Relaxed structures from a DFT study of the etch step (*N)2(*NH)Si(SH) + HCl(g) → (*N)2(*NH)SiCl + H2S(g) (HCl replacing SH) on β-Si3N4(0001) with 6.0 NH2 and 6.0 NH per nm²

They can include metastable forms, forms that only their symmetry keeps from distorting, and reference structures, such as a clean host or a free molecule. Many lattices were held, and may come from another functional. Learned potentials proposed many of the starting structures, and made any amorphous part.

A slab (1 Cl, 45 H, 68 N, 1 S and 45 Si atoms), relaxed in r2SCAN+rVV10 with the first 60 atoms held:
160
Lattice="13.1581 0 0 -6.5791 11.3953 0 0 0 25" pbc="T T F"
H 10.907 0.976 6
H 6.859 1.361 6
H 1.971 1.461 6
H 4.328 4.775 6
H 0.28 5.159 6
H 8.55 5.26 6
H -2.251 8.573 6
H 6.859 8.958 6
H 1.971 9.058 6
H 4.546 1.866 6.36
H -0.657 2.727 6.36
H 9.269 3.005 6.359
H -2.033 5.664 6.36
H 5.922 6.525 6.36
H 2.689 6.803 6.359
H 4.546 9.463 6.36
H -0.657 10.323 6.36
H -3.89 10.602 6.359
N 8.772 0 7.197
Si 10.487 0.212 7.197
Si 7.731 1.379 7.197
Si 1.52 2.207 7.197
N -0.203 2.392 7.197
N 4.609 2.426 7.197
N 8.752 2.779 7.197
N 2.193 3.798 7.197
Si 3.908 4.011 7.197
Si 1.152 5.177 7.197
Si 8.099 6.006 7.197
N -1.97 6.225 7.197
N 6.376 6.191 7.197
N 2.173 6.577 7.197
N -4.386 7.597 7.197
Si -2.672 7.809 7.197
Si 7.731 8.975 7.197
Si 1.52 9.804 7.197
N -0.203 9.989 7.197
N 4.609 10.023 7.197
N -4.406 10.375 7.197
N 4.386 0 8.649
N 10.985 1.02 8.649
N 1.97 1.372 8.649
N 6.783 1.406 8.649
Si 5.059 1.591 8.649
Si -1.152 2.42 8.649
Si 9.251 3.586 8.649
N -2.193 3.799 8.649
N 4.406 4.818 8.649
N 0.203 5.205 8.649
N 8.549 5.171 8.649
Si -1.52 5.389 8.649
Si 5.427 6.218 8.649
Si 2.672 7.384 8.649
N 4.386 7.597 8.649
N -2.173 8.617 8.649
N 1.97 8.969 8.649
N 6.782 9.003 8.649
Si 5.059 9.188 8.649
Si -1.152 10.017 8.649
Si -3.908 11.183 8.649
Si 10.491 0.197 10.102
Si 7.744 1.388 10.098
Si 1.499 2.209 10.102
N -0.223 2.389 10.1
N 4.617 2.416 10.092
N 8.76 2.794 10.095
N 2.191 3.798 10.133
Si 3.908 3.996 10.082
Si 1.155 5.194 10.105
Si 8.088 6.005 10.103
N -1.96 6.208 10.096
N 6.361 6.185 10.096
N 2.184 6.589 10.101
N 8.771 7.594 10.12
Si -2.667 7.794 10.1
Si 7.736 8.984 10.108
Si 1.507 9.803 10.109
N -0.219 9.985 10.091
N 4.622 10.011 10.098
N -4.408 10.395 10.09
N 2.193 11.394 10.118
Si 5.091 1.571 11.536
N 4.408 4.805 11.54
Si 5.415 6.223 11.547
Si -1.173 9.995 11.545
Si -3.908 11.201 11.543
N 4.386 0.002 11.622
N 10.982 0.994 11.559
N 1.952 1.385 11.568
N 6.801 1.421 11.55
Si -1.183 2.401 11.555
Si 9.234 3.602 11.564
N 0.218 5.211 11.563
N 8.514 5.173 11.563
Si -1.506 5.386 11.563
Si 2.668 7.415 11.56
N 4.389 7.601 11.628
N -2.182 8.597 11.55
N 1.949 8.98 11.567
N 6.804 9.007 11.566
Si 5.087 9.186 11.559
N 10.957 3.799 11.652
N -0.179 2.411 12.941
N 4.568 2.442 12.921
N 8.737 2.725 12.946
Si 3.854 3.977 12.92
N -2.016 6.259 12.94
N 2.203 6.508 12.933
N -0.183 10.008 12.92
N 4.566 10.041 12.939
N -4.388 10.338 12.916
Si 10.472 0.21 13.028
Si 7.726 1.345 13.021
Si 1.5 2.21 13.02
Si 1.137 5.185 13.036
Si 8.104 6.013 13.028
N 6.392 6.194 12.957
Si -2.697 7.829 13.024
Si 7.739 8.989 13.049
Si 1.503 9.805 13.05
N 2.194 11.385 13.145
N 2.185 3.8 13.181
N 8.753 7.595 13.157
H 4.219 1.799 13.631
H 9.496 2.672 13.627
H -2.421 5.631 13.635
H -3.652 10.315 13.622
H -0.551 10.629 13.638
H -0.535 3.048 13.654
H 5.983 6.784 13.685
H 4.455 9.425 13.742
H 2.675 6.825 13.78
H 5.578 4.725 14.333
N 10.897 1.102 14.441
N 6.738 1.243 14.428
N 0.163 5.108 14.444
N 8.65 5.188 14.437
N -2.285 8.729 14.429
N 4.56 4.676 14.461
N 6.946 9.172 14.548
H 11.873 1.283 14.632
H 8.405 4.217 14.57
H -0.52 5.833 14.608
N 1.738 9.04 14.555
H 6.331 9.974 14.613
H 6.104 1.982 14.684
H 1.227 8.175 14.686
H -1.322 8.925 14.657
H 1.636 0.16 14.797
H 4.309 5.664 14.791
S 2.06 1.428 14.949
H 6.488 8.405 15.03
H 2.648 8.922 14.987
H 7.161 0.803 15.234
H 4.34 4.048 15.234
H 10.416 0.8 15.279
H 0.624 4.816 15.296
H 8.605 5.718 15.298
H -2.846 8.547 15.251
Cl 4.37 7.42 15.55

A slab (44 H, 68 N, 1 S and 45 Si atoms), relaxed in r2SCAN+rVV10 with the first 60 atoms held:
158
Lattice="13.1581 0 0 -6.5791 11.3953 0 0 0 25" pbc="T T F"
H 10.907 0.976 6
H 6.859 1.361 6
H 1.971 1.461 6
H 4.328 4.775 6
H 0.28 5.159 6
H 8.55 5.26 6
H -2.251 8.573 6
H 6.859 8.958 6
H 1.971 9.058 6
H 4.546 1.866 6.36
H -0.657 2.727 6.36
H 9.269 3.005 6.359
H -2.033 5.664 6.36
H 5.922 6.525 6.36
H 2.689 6.803 6.359
H 4.546 9.463 6.36
H -0.657 10.323 6.36
H -3.89 10.602 6.359
N 8.772 0 7.197
Si 10.487 0.212 7.197
Si 7.731 1.379 7.197
Si 1.52 2.207 7.197
N -0.203 2.392 7.197
N 4.609 2.426 7.197
N 8.752 2.779 7.197
N 2.193 3.798 7.197
Si 3.908 4.011 7.197
Si 1.152 5.177 7.197
Si 8.099 6.006 7.197
N -1.97 6.225 7.197
N 6.376 6.191 7.197
N 2.173 6.577 7.197
N -4.386 7.597 7.197
Si -2.672 7.809 7.197
Si 7.731 8.975 7.197
Si 1.52 9.804 7.197
N -0.203 9.989 7.197
N 4.609 10.023 7.197
N -4.406 10.375 7.197
N 4.386 0 8.649
N 10.985 1.02 8.649
N 1.97 1.372 8.649
N 6.783 1.406 8.649
Si 5.059 1.591 8.649
Si -1.152 2.42 8.649
Si 9.251 3.586 8.649
N -2.193 3.799 8.649
N 4.406 4.818 8.649
N 0.203 5.205 8.649
N 8.549 5.171 8.649
Si -1.52 5.389 8.649
Si 5.427 6.218 8.649
Si 2.672 7.384 8.649
N 4.386 7.597 8.649
N -2.173 8.617 8.649
N 1.97 8.969 8.649
N 6.782 9.003 8.649
Si 5.059 9.188 8.649
Si -1.152 10.017 8.649
Si -3.908 11.183 8.649
Si 10.492 0.198 10.1
Si 7.74 1.389 10.101
Si 1.507 2.209 10.102
N -0.218 2.388 10.094
N 4.616 2.413 10.095
N 8.759 2.792 10.093
N 2.193 3.798 10.129
Si 3.913 4 10.101
Si 1.159 5.19 10.102
Si 8.085 6.008 10.102
N -1.963 6.211 10.094
N 6.36 6.191 10.094
N 2.181 6.591 10.094
N -4.386 7.598 10.13
Si -2.665 7.797 10.102
Si 7.738 8.988 10.102
Si 1.505 9.804 10.101
N -0.219 9.989 10.094
N 4.618 10.009 10.094
N -4.401 10.392 10.094
N 2.193 11.394 10.128
Si -1.172 2.407 11.549
N 4.387 0 11.647
N 10.988 1 11.554
N 1.953 1.376 11.566
N 6.797 1.416 11.554
Si 5.079 1.585 11.553
Si 9.243 3.603 11.554
N 10.963 3.799 11.642
N 4.411 4.804 11.553
N 0.215 5.219 11.553
N 8.529 5.175 11.555
Si -1.504 5.386 11.556
Si 5.417 6.208 11.556
Si 2.666 7.401 11.556
N 4.385 7.597 11.646
N -2.168 8.598 11.556
N 1.953 8.975 11.555
N 6.794 9.015 11.555
Si 5.075 9.184 11.556
Si -1.163 10.003 11.556
Si -3.91 11.195 11.557
N -0.168 2.417 12.931
N 4.57 2.459 12.93
N 8.753 2.726 12.935
N 6.419 6.216 12.939
N -2.013 6.251 12.937
N 2.168 6.529 12.938
N -0.157 10.014 12.937
N 4.561 10.048 12.937
N -4.401 10.313 12.93
Si 10.478 0.227 13.021
Si 7.725 1.363 13.018
Si 1.518 2.233 13.008
Si 3.901 4.03 13.015
Si 1.139 5.169 13.02
Si 8.115 6.005 13.021
Si -2.681 7.822 13.021
Si 7.724 8.955 13.017
Si 1.537 9.806 13.019
N 8.772 0 13.182
N 2.196 3.806 13.157
N 8.772 7.593 13.181
H 9.509 2.684 13.619
H -0.518 3.069 13.634
H -2.423 5.618 13.625
H 2.918 6.489 13.629
H 6.08 6.892 13.625
H 4.139 9.414 13.618
H -3.654 10.281 13.625
H -0.504 10.684 13.624
H 4.263 1.829 13.668
N 10.918 1.126 14.428
N 6.73 1.3 14.43
N 4.326 4.917 14.432
N 0.15 5.074 14.426
N 8.676 5.172 14.426
N -2.243 8.723 14.427
N 6.726 8.899 14.426
N 2.098 8.977 14.428
H 6.04 9.633 14.543
H 11.898 1.309 14.598
H 6.105 2.074 14.606
H 8.363 4.221 14.564
H 5.304 5.126 14.58
H -0.511 5.814 14.612
H 1.778 8.03 14.576
H -1.263 8.924 14.573
H 1.534 0.177 14.709
S 2.029 1.406 14.937
H 10.451 0.83 15.276
H 7.222 1.034 15.274
H 3.882 4.587 15.279
H 0.608 4.745 15.265
H 8.622 5.709 15.281
H -2.691 8.421 15.282
H 7.218 8.711 15.289
H 2.054 9.52 15.28

A slab (1 Cl, 45 H, 68 N, 1 S and 45 Si atoms), relaxed in r2SCAN+rVV10 with the first 60 atoms held:
160
Lattice="13.1581 0 0 -6.5791 11.3953 0 0 0 25" pbc="T T F"
H 10.907 0.976 6
H 6.859 1.361 6
H 1.971 1.461 6
H 4.328 4.775 6
H 0.28 5.159 6
H 8.55 5.26 6
H -2.251 8.573 6
H 6.859 8.958 6
H 1.971 9.058 6
H 4.546 1.866 6.36
H -0.657 2.727 6.36
H 9.269 3.005 6.359
H -2.033 5.664 6.36
H 5.922 6.525 6.36
H 2.689 6.803 6.359
H 4.546 9.463 6.36
H -0.657 10.323 6.36
H -3.89 10.602 6.359
N 8.772 0 7.197
Si 10.487 0.212 7.197
Si 7.731 1.379 7.197
Si 1.52 2.207 7.197
N -0.203 2.392 7.197
N 4.609 2.426 7.197
N 8.752 2.779 7.197
N 2.193 3.798 7.197
Si 3.908 4.011 7.197
Si 1.152 5.177 7.197
Si 8.099 6.006 7.197
N -1.97 6.225 7.197
N 6.376 6.191 7.197
N 2.173 6.577 7.197
N -4.386 7.597 7.197
Si -2.672 7.809 7.197
Si 7.731 8.975 7.197
Si 1.52 9.804 7.197
N -0.203 9.989 7.197
N 4.609 10.023 7.197
N -4.406 10.375 7.197
N 4.386 0 8.649
N 10.985 1.02 8.649
N 1.97 1.372 8.649
N 6.783 1.406 8.649
Si 5.059 1.591 8.649
Si -1.152 2.42 8.649
Si 9.251 3.586 8.649
N -2.193 3.799 8.649
N 4.406 4.818 8.649
N 0.203 5.205 8.649
N 8.549 5.171 8.649
Si -1.52 5.389 8.649
Si 5.427 6.218 8.649
Si 2.672 7.384 8.649
N 4.386 7.597 8.649
N -2.173 8.617 8.649
N 1.97 8.969 8.649
N 6.782 9.003 8.649
Si 5.059 9.188 8.649
Si -1.152 10.017 8.649
Si -3.908 11.183 8.649
Si 10.493 0.201 10.101
Si 7.741 1.388 10.101
Si 1.506 2.207 10.103
N -0.218 2.383 10.094
N 4.619 2.413 10.096
N 8.761 2.79 10.091
N 2.192 3.795 10.125
Si 3.914 4.001 10.106
Si 1.158 5.186 10.101
Si 8.086 6.005 10.105
N -1.964 6.21 10.094
N 6.361 6.198 10.1
N 2.177 6.59 10.091
N -4.386 7.601 10.133
Si -2.661 7.795 10.103
Si 7.74 8.987 10.09
Si 1.506 9.805 10.101
N -0.218 9.987 10.094
N 4.616 10.009 10.094
N -4.4 10.392 10.095
N 2.196 11.394 10.127
N 0.213 5.22 11.55
Si 5.058 9.173 11.547
Si -3.897 11.203 11.549
N 4.395 0.002 11.643
N 11.003 0.985 11.561
N 1.951 1.37 11.568
N 6.804 1.41 11.555
Si 5.087 1.592 11.557
Si -1.165 2.402 11.553
Si 9.247 3.601 11.551
N 10.966 3.791 11.636
N 4.405 4.805 11.558
N 8.541 5.177 11.553
Si -1.505 5.379 11.556
Si 5.412 6.205 11.563
Si 2.656 7.397 11.554
N 4.376 7.593 11.638
N -2.162 8.593 11.56
N 1.952 8.976 11.554
N 6.787 9.025 11.55
Si -1.158 10.001 11.557
N -0.161 2.416 12.933
N 4.585 2.469 12.929
N 8.767 2.713 12.925
N -2.009 6.236 12.944
N 6.431 6.236 12.926
N 2.159 6.535 12.938
Si 7.782 8.93 12.944
N -0.162 10.013 12.944
N -4.364 10.298 12.929
Si 10.48 0.223 13.029
Si 7.733 1.36 13.021
Si 1.53 2.243 13.01
Si 3.908 4.034 13.036
Si 1.135 5.169 13.018
Si 8.116 5.979 13.036
Si -2.663 7.805 13.025
Si 1.53 9.801 13.022
N 4.558 10.017 12.962
N 2.195 3.813 13.135
N -4.377 7.579 13.167
N 2.199 11.385 13.175
H 9.512 2.691 13.622
H -0.508 3.076 13.631
H -2.433 5.613 13.636
H 2.92 6.479 13.618
H 4.001 9.394 13.561
H -3.564 10.178 13.56
H -0.502 10.692 13.627
H 4.315 1.852 13.692
H 5.996 6.509 13.808
H 5.891 9.647 14.134
N 10.935 1.108 14.43
N 6.741 1.293 14.431
N 0.152 5.06 14.425
N 8.682 5.165 14.437
N -2.265 8.724 14.429
N 2.123 8.977 14.413
N 6.767 9.161 14.434
H 1.821 0.137 14.484
H 8.381 4.201 14.513
N 4.265 4.9 14.461
H 11.909 1.325 14.587
H 6.149 2.087 14.634
H -0.519 5.787 14.623
H 1.841 8.021 14.576
H -1.292 8.944 14.59
H 5.17 5.16 14.835
S 2.065 1.39 14.914
H 6.533 8.274 15.012
H 7.255 9.771 15.089
H 3.621 4.756 15.227
H 10.474 0.836 15.288
H 7.228 0.996 15.267
H 0.611 4.729 15.263
H 8.369 5.666 15.27
H -2.714 8.397 15.277
H 2.151 9.512 15.271
Cl 6.32 6.819 16.188

A slab (44 H, 68 N, 1 S and 45 Si atoms), relaxed in r2SCAN+rVV10 with the first 60 atoms held:
158
Lattice="13.1581 0 0 -6.5791 11.3953 0 0 0 25" pbc="T T F"
H 10.907 0.976 6
H 6.859 1.361 6
H 1.971 1.461 6
H 4.328 4.775 6
H 0.28 5.159 6
H 8.55 5.26 6
H -2.251 8.573 6
H 6.859 8.958 6
H 1.971 9.058 6
H 4.546 1.866 6.36
H -0.657 2.727 6.36
H 9.269 3.005 6.359
H -2.033 5.664 6.36
H 5.922 6.525 6.36
H 2.689 6.803 6.359
H 4.546 9.463 6.36
H -0.657 10.323 6.36
H -3.89 10.602 6.359
N 8.772 0 7.197
Si 10.487 0.212 7.197
Si 7.731 1.379 7.197
Si 1.52 2.207 7.197
N -0.203 2.392 7.197
N 4.609 2.426 7.197
N 8.752 2.779 7.197
N 2.193 3.798 7.197
Si 3.908 4.011 7.197
Si 1.152 5.177 7.197
Si 8.099 6.006 7.197
N -1.97 6.225 7.197
N 6.376 6.191 7.197
N 2.173 6.577 7.197
N -4.386 7.597 7.197
Si -2.672 7.809 7.197
Si 7.731 8.975 7.197
Si 1.52 9.804 7.197
N -0.203 9.989 7.197
N 4.609 10.023 7.197
N -4.406 10.375 7.197
N 4.386 0 8.649
N 10.985 1.02 8.649
N 1.97 1.372 8.649
N 6.783 1.406 8.649
Si 5.059 1.591 8.649
Si -1.152 2.42 8.649
Si 9.251 3.586 8.649
N -2.193 3.799 8.649
N 4.406 4.818 8.649
N 0.203 5.205 8.649
N 8.549 5.171 8.649
Si -1.52 5.389 8.649
Si 5.427 6.218 8.649
Si 2.672 7.384 8.649
N 4.386 7.597 8.649
N -2.173 8.617 8.649
N 1.97 8.969 8.649
N 6.782 9.003 8.649
Si 5.059 9.188 8.649
Si -1.152 10.017 8.649
Si -3.908 11.183 8.649
Si 10.492 0.198 10.101
Si 7.739 1.389 10.101
Si 1.507 2.208 10.102
N -0.218 2.388 10.094
N 4.616 2.413 10.095
N 8.759 2.792 10.093
N 2.193 3.798 10.129
Si 3.913 4 10.101
Si 1.159 5.19 10.102
Si 8.086 6.008 10.101
N -1.962 6.211 10.094
N 6.361 6.191 10.094
N 2.181 6.591 10.094
N -4.385 7.598 10.131
Si -2.664 7.797 10.102
Si 7.738 8.987 10.102
Si 1.505 9.804 10.102
N -0.219 9.988 10.094
N 4.618 10.01 10.094
N -4.401 10.393 10.095
N 2.193 11.394 10.128
Si -1.172 2.407 11.549
N 4.387 0 11.647
N 10.986 1.001 11.554
N 1.953 1.376 11.566
N 6.797 1.416 11.554
Si 5.079 1.586 11.553
Si 9.244 3.603 11.554
N 10.963 3.799 11.642
N 4.411 4.803 11.552
N 0.215 5.219 11.554
N 8.53 5.175 11.555
Si -1.504 5.386 11.556
Si 5.417 6.208 11.555
Si 2.666 7.401 11.556
N 4.385 7.597 11.647
N -2.167 8.599 11.556
N 1.952 8.974 11.555
N 6.794 9.014 11.555
Si 5.075 9.184 11.556
Si -1.162 10.004 11.556
Si -3.91 11.195 11.557
N -0.168 2.417 12.931
N 4.571 2.46 12.93
N 8.752 2.726 12.936
N 6.421 6.216 12.938
N -2.013 6.251 12.937
N 2.169 6.528 12.938
N -0.157 10.017 12.937
N 4.564 10.051 12.937
N -4.4 10.312 12.93
Si 10.478 0.228 13.021
Si 7.725 1.363 13.018
Si 1.519 2.233 13.008
Si 3.902 4.03 13.016
Si 1.139 5.168 13.02
Si 8.116 6.004 13.02
Si -2.68 7.822 13.02
Si 7.724 8.954 13.016
Si 1.538 9.806 13.019
N 8.772 0.001 13.181
N 2.196 3.806 13.158
N 8.773 7.593 13.181
H 9.511 2.682 13.618
H -0.517 3.071 13.633
H -2.423 5.618 13.625
H 2.922 6.485 13.626
H 6.08 6.893 13.622
H 4.148 9.418 13.622
H -3.652 10.276 13.623
H -0.501 10.691 13.622
H 4.266 1.83 13.668
N 10.915 1.131 14.427
N 6.728 1.298 14.428
N 4.329 4.92 14.43
N 0.149 5.072 14.425
N 8.676 5.172 14.425
N -2.243 8.724 14.425
N 6.725 8.892 14.423
N 2.1 8.976 14.426
H 11.895 1.316 14.595
H 6.104 2.073 14.605
H 8.365 4.22 14.56
H 5.307 5.129 14.575
H -0.512 5.812 14.611
H 1.787 8.025 14.568
H -1.263 8.93 14.565
H 6.055 9.638 14.557
H 1.544 0.173 14.704
S 2.031 1.404 14.936
H 10.452 0.832 15.276
H 7.215 1.025 15.272
H 3.884 4.599 15.28
H 0.607 4.742 15.264
H 8.615 5.708 15.282
H -2.683 8.412 15.281
H 7.218 8.678 15.281
H 2.055 9.514 15.281

A slab (1 Cl, 45 H, 68 N, 1 S and 45 Si atoms), relaxed in r2SCAN+rVV10 with the first 60 atoms held:
160
Lattice="13.1581 0 0 -6.5791 11.3953 0 0 0 25" pbc="T T F"
H 10.907 0.976 6
H 6.859 1.361 6
H 1.971 1.461 6
H 4.328 4.775 6
H 0.28 5.159 6
H 8.55 5.26 6
H -2.251 8.573 6
H 6.859 8.958 6
H 1.971 9.058 6
H 4.546 1.866 6.36
H -0.657 2.727 6.36
H 9.269 3.005 6.359
H -2.033 5.664 6.36
H 5.922 6.525 6.36
H 2.689 6.803 6.359
H 4.546 9.463 6.36
H -0.657 10.323 6.36
H -3.89 10.602 6.359
N 8.772 0 7.197
Si 10.487 0.212 7.197
Si 7.731 1.379 7.197
Si 1.52 2.207 7.197
N -0.203 2.392 7.197
N 4.609 2.426 7.197
N 8.752 2.779 7.197
N 2.193 3.798 7.197
Si 3.908 4.011 7.197
Si 1.152 5.177 7.197
Si 8.099 6.006 7.197
N -1.97 6.225 7.197
N 6.376 6.191 7.197
N 2.173 6.577 7.197
N -4.386 7.597 7.197
Si -2.672 7.809 7.197
Si 7.731 8.975 7.197
Si 1.52 9.804 7.197
N -0.203 9.989 7.197
N 4.609 10.023 7.197
N -4.406 10.375 7.197
N 4.386 0 8.649
N 10.985 1.02 8.649
N 1.97 1.372 8.649
N 6.783 1.406 8.649
Si 5.059 1.591 8.649
Si -1.152 2.42 8.649
Si 9.251 3.586 8.649
N -2.193 3.799 8.649
N 4.406 4.818 8.649
N 0.203 5.205 8.649
N 8.549 5.171 8.649
Si -1.52 5.389 8.649
Si 5.427 6.218 8.649
Si 2.672 7.384 8.649
N 4.386 7.597 8.649
N -2.173 8.617 8.649
N 1.97 8.969 8.649
N 6.782 9.003 8.649
Si 5.059 9.188 8.649
Si -1.152 10.017 8.649
Si -3.908 11.183 8.649
N 8.772 0.002 10.13
Si 10.495 0.196 10.102
Si 7.742 1.389 10.088
Si 1.507 2.209 10.102
N -0.218 2.388 10.094
N 4.615 2.411 10.094
N 8.759 2.792 10.095
N 2.196 3.797 10.127
Si 3.915 4.001 10.101
Si 1.161 5.189 10.101
Si 8.086 6.008 10.101
N -1.959 6.213 10.094
N 6.361 6.187 10.094
N 2.184 6.588 10.092
N -4.385 7.597 10.126
Si -2.663 7.799 10.108
Si 7.737 8.984 10.101
Si 1.507 9.802 10.105
N -0.219 9.995 10.1
N 4.618 10.008 10.096
N -4.406 10.392 10.091
N 6.789 1.426 11.55
Si 5.062 1.575 11.544
Si -1.171 2.407 11.549
Si 9.254 3.613 11.548
N 10.99 0.998 11.557
N 1.95 1.376 11.567
N -2.19 3.803 11.638
N 4.429 4.785 11.56
N 0.221 5.212 11.552
N 8.529 5.173 11.554
Si -1.496 5.393 11.557
Si 5.424 6.202 11.561
Si 2.671 7.399 11.554
N 4.39 7.588 11.645
N -2.173 8.601 11.561
N 1.966 8.977 11.553
N 6.793 9.012 11.552
Si 5.075 9.177 11.558
Si -1.166 10.001 11.565
Si -3.921 11.19 11.555
N -2.202 11.392 11.639
Si 7.786 1.343 12.943
N -0.179 2.417 12.937
N 8.776 2.723 12.935
N 6.428 6.206 12.943
N -1.992 6.262 12.935
N 2.181 6.514 12.928
N -0.146 10.033 12.927
N 4.568 10.038 12.943
N -4.411 10.317 12.93
Si 10.496 0.215 13.027
Si 1.504 2.224 13.013
N 4.563 2.426 12.957
Si 3.899 4.025 13.023
Si 1.144 5.162 13.021
Si 8.127 6.01 13.021
Si -2.673 7.825 13.04
Si 7.722 8.952 13.017
Si 1.54 9.783 13.035
N 2.198 3.792 13.15
N -4.384 7.596 13.161
N 2.203 11.385 13.166
H 4.067 1.793 13.59
H 9.562 2.636 13.586
H -0.523 3.076 13.637
H -2.366 5.633 13.646
H 2.922 6.49 13.629
H 6.094 6.893 13.622
H 4.138 9.416 13.633
H -3.657 10.279 13.619
H -0.582 10.302 13.808
H 5.917 2.072 14.169
N 10.895 1.124 14.438
N 6.779 1.558 14.444
N 4.336 4.906 14.43
N 0.16 5.067 14.428
N 8.714 5.189 14.417
N 6.729 8.873 14.423
N 2.108 8.969 14.434
H 1.805 8.006 14.511
N -2.301 8.698 14.46
H 11.869 1.326 14.62
H 8.47 4.223 14.564
H 5.304 5.16 14.566
H -0.46 5.837 14.638
H 6.043 9.6 14.576
H 1.557 0.172 14.717
H -1.392 8.944 14.833
S 2.038 1.409 14.932
H 6.532 0.665 15.013
H 7.295 2.136 15.105
H -2.957 8.606 15.222
H 10.438 0.783 15.276
H 3.895 4.608 15.29
H 0.63 4.734 15.26
H 8.725 5.718 15.278
H 7.204 8.624 15.28
H 1.799 9.471 15.268
Cl -0.237 10.613 16.195
